Computed values

We ran r2SCAN on Eu2Au4GaGe3 (space group P-4m2) and found that its density of electronic states g(E) within roughly 0.2 eV on either side of the Fermi level is 0.829 states/eV per atom, its degree of spin polarisation around E<sub>F</sub> is 51.38 % and its largest local spin magnetic moment μ<sub>spin</sub> is 6.458 μ_B.
We ran GFN1-xTB (tight binding) on Ga<sub>6</sub>PAs<sub>5</sub> (space group C2, #5) (under uniaxial strain of +3% in the [100] direction, other dimensions fixed) and found that its strain energy is 6.214 meV per atom and its longitudinal stress in uniaxial tension (+) or compression (−) is 2.726 GPa.
When Rh5Pt (space group P-62m) is calculated with PET-OMat-S (machine-learned potential), the formation energy per atom is 0.04 eV atom⁻¹.
We ran PBEsol+SOC on FeAgO<sub>4</sub> (space group I-4, #82) and found that its density of electronic states g(E) within roughly 0.2 eV on either side of the Fermi level is 0.555 states/eV per atom, its largest local spin magnetic moment μ<sub>spin</sub> is 0.698 μ_B and its magnitude of the largest atomic orbital magnetic moment is 0.014 μ_B.
We ran HSE06 on Sr4SeTe3 (space group Cmmm) (-2.4% uniaxial strain along [100]) and found that its cell parameter a is 9.106 Å, its b is 13.21 Å, its lattice parameter c is 4.713 Å, its density is 4.758 g/cm³, its mean NN distance is 3.249 Å and its shortest Te–neighbor distance in the first coordination shell is 3.277 Å.
When C<sub>4</sub>H<sub>4</sub>I<sub>2</sub>HgN<sub>2</sub> (space group C2/c, #15) is calculated with LDA (remark: doubtful: it relaxed to a cell whose proportions differ from the given one's by over 8%), the atomic volume is 15.2 Å3/atom.
When RbAgBr<sub>3</sub> (space group I4/m, #87) (under uniaxial strain of +3% in the [100] direction, other dimensions fixed) is calculated with PET-MAD-S 1.6 (machine-learned potential), the strain energy is 1.366 meV per atom and the longitudinal stress in uniaxial tension (+) or compression (−) is 0.515 GPa.
We ran PBEsol+DMFT on Mn5Co6Ga (space group Cmmm) and found that its largest local d moment surviving at long times in the paramagnet is 3.224 μ_B and its instantaneous d-shell moment (maximum over sites) is 3.453 μ_B.
When Sn<sub>5</sub>SSe<sub>5</sub>Te<sub>4</sub> (space group P3m1, #156) (under biaxial strain of +2% in the (0001) plane, other dimensions fixed) is calculated with LDA, the density of electronic states g(E) within roughly 0.4 eV on either side of the Fermi level is 0.320 states/eV per atom.
We ran PBEsol on HfFeCd4 (space group F-43m) (remark: not the ground state) and found that its density is 9.914 g/cm³, its mean NN distance is 2.879 Å, its cell parameter a is 7.710 Å and its average Cd-site bond length (6 nearest neighbors) is 2.726 Å.
We ran HSE06 on FePd<sub>2</sub>Zn (space group I4/mmm, #139) (up-up-down-down spin configuration) and found that its net spin moment is 0.00 μB per atom.
When Co6In5Al (space group Cmmm) is calculated with MACE-MPA-0 (machine-learned potential), the bulk elastic modulus is 132 GPa.
We ran PBEsol on Ba<sub>2</sub>IrAu (space group R3m, #160) (-1.2% equibiaxial strain in (0001)) (remark: doubtful: the average over energy may be far from the value at the Fermi level itself, and can even change the other way) and found that its density of electronic states g(E) within roughly 0.2 eV on either side of the Fermi level is 0.673 states/eV per atom.
We ran MACE-MPA-0 (machine-learned potential) on CsAgZnSe2 (space group Cmme) and found that its formation energy per atom is -0.74 eV atom⁻¹.
When CdSn2HgSe4 (space group P2/m) is calculated with PBEsol, the atomic volume is 24.4 Å3/atom.
When HoGa2 (space group Fd-3m) is calculated with PBEsol+SOC, the density of electronic states g(E) within roughly 0.2 eV on either side of the Fermi level is 1.662 states/eV per atom, the largest local spin magnetic moment μ<sub>spin</sub> is 3.420 μ_B and the magnitude of the largest atomic orbital magnetic moment is 3.797 μ_B. In experiments on HoGa2 (P6/mmm), the ordered moment is 9.5 μB (for Ho, 4.2 K).
When C8H21NO4Se (space group P-1) is calculated with vdW-DF (remark: doubtful: it includes the strain energy of another functional's geometry), the formation energy per atom is -0.28 eV atom⁻¹.
When In4AsSb3 (space group I222) is calculated with PET-OMat-S (machine-learned potential), the bulk elastic modulus is 49 GPa.
When TiMoCo6 (space group P4/mmm) (P4/mmm order with 67% unlike pairs) is calculated with SevenNet-0 (machine-learned potential), the configurational energy (Fm-3m ordering taken as zero) is 40.09 meV per atom.
When PbCO3 (space group Pmmn) (at 2 GPa) is calculated with r2SCAN+rVV10, the calculated smallest direct gap is 4.254 eV. Experimentally, PbCO3 (Pnma) at ambient pressure has a band gap of 4.4 eV.
We ran PET-OMat-S (machine-learned potential) on Ca<sub>2</sub>GeSb<sub>2</sub> (space group Cmc2<sub>1</sub>, #36) and found that its frequency of the lowest Γ-point optical mode (negative values denote imaginary frequencies) is 36.14 1/cm.
When Hg<sub>2</sub>Mg<sub>2</sub>S<sub>3</sub>Te (space group P4mm, #99) (in the unit cell of Hg<sub>2</sub>Cd<sub>2</sub>S<sub>3</sub>Te) is calculated with r2SCAN, the 589 nm reflectivity is 26.95 %, the real refractive index (589 nm) is 2.748, the optical extinction coefficient at a wavelength of 589 nm is 1.000, the real refractive index (193 nm) is 1.972 and the optical extinction coefficient at a wavelength of 193 nm is 1.607.
We ran LDA on Cr4Fe2AlGa (space group Pmmn) and found that its density of electronic states g(E) within roughly 0.4 eV on either side of the Fermi level is 0.850 states/eV per atom.
We ran r2SCAN on Ni<sub>5</sub>Si (space group P-62m, #189) and found that its cell parameter a is 4.244 Å, its lattice parameter c is 3.999 Å, its density is 8.559 g/cm³, its mean NN distance is 2.444 Å, its shortest Si–neighbor distance in the first coordination shell is 2.446 Å and its longest Si–X distance (X = first-shell neighbor) is 2.450 Å.